[PBEsol ΔSCF on r2SCAN+rVV10 geometries] amorphous InGaZnO4 bearing 6.9 OH groups per square nanometer, surface Zn atom (bonded to 3 O, and to O of the adsorbate; 1.1 Å below the adsorbate-free surface's top heavy atom) beside the adsorbed product of the step O-ZnEt* + H2O → O-Zn(OH)* + C2H6 (earlier: ZnEt2 binds at O-H and loses Et as C2H6), adsorbed at a surface density of 0.86 × 10¹⁴ per cm² (remark: its lab check passed, but had no case like this; one small patch, and a learned potential made the glass; the surface is metastable, as it has a lower form; the product may have lower forms): core-level Zn 2p3/2 binding-energy shift (relative to the substrate's own line) = 0.36 eV
[PBEsol ΔSCF on r2SCAN+rVV10 geometries] hydroxylated wurtzite ZnO(0001), with 5.6 bridging OH per nm², Zn atom (in C2H5O3Zn; bonded to C, and to 2 O of the surface) of the adsorbed product of the step O-ZnEt* + O3 → O-Zn(CH2CH2-OOOH)* (earlier: ZnEt2 binds at O-H and loses Et as C2H6), coverage 0.92 per nm² (remark: not checked against measurements; the slab has an unscreened polarization field; the product may have lower forms): core-level Zn 2p3/2 binding-energy shift (relative to Zn bonded to 2 C in gaseous ZnEt2) = -3.50 eV
[HSE06 ΔSCF on r2SCAN+rVV10 geometries] bare GaAs(110), Zn atom (in C2H5Zn; bonded to C, and to As of the surface) of reacted ZnEt2 (split into C2H5Zn (on As) and C2H5 (on Ga)), coverage 0.74 per nm² (remark: not checked against measurements; other products may be lower): core-level Zn 2p3/2 binding-energy shift (relative to Zn bonded to 2 C in gaseous ZnEt2) = -1.01 eV
[r2SCAN ΔSCF on r2SCAN+rVV10 geometries] clean Rh(111) surface, Zn atom (in C2H5Zn; bonded to C, and to 3 Rh of the surface) of the adsorbed product of the step ZnEt2 → ZnEt* + Et*, adsorbed at a surface density of 1.01 × 10¹⁴ per cm² (remark: not checked against measurements; the product may have lower forms): core-level Zn 2p3/2 binding-energy shift (relative to Zn bonded to 2 C in gaseous ZnEt2, after adding the adsorbate-free surface's work function) = -2.52 eV, initial-state part of the Zn 2p3/2 shift (relative to Zn bonded to 2 C in gaseous ZnEt2, after adding the adsorbate-free surface's work function) = 0.58 eV, final-state (screening) part of the Zn 2p3/2 shift (relative to Zn bonded to 2 C in gaseous ZnEt2, after adding the adsorbate-free surface's work function) = -3.10 eV
[r2SCAN ΔSCF on r2SCAN+rVV10 geometries] Ir(111)-(2×2)-O (θ = 1/4, fcc sites), Zn atom (in C2H5Zn; bonded to C, and to 3 Ir of the surface) of reacted ZnEt2 (split into C2H5Zn (on Ir) and C2H5 (on Ir)), adsorbed at a surface density of 0.98 × 10¹⁴ per cm² (remark: not checked against measurements; other products may be lower): core-level Zn 2p3/2 binding-energy shift (relative to Zn bonded to 2 C in gaseous ZnEt2, after adding the adsorbate-free surface's work function) = -1.83 eV, initial-state part of the Zn 2p3/2 shift (relative to Zn bonded to 2 C in gaseous ZnEt2, after adding the adsorbate-free surface's work function) = 0.99 eV, final-state (screening) part of the Zn 2p3/2 shift (relative to Zn bonded to 2 C in gaseous ZnEt2, after adding the adsorbate-free surface's work function) = -2.82 eV